{"compound": "Nb6C5As", "space_group": "P-31m, No. 162", "method": "SevenNet-0 (machine-learned potential)", "remark": "without LO-TO splitting", "highest Γ-point phonon frequency [cm⁻¹]": 652}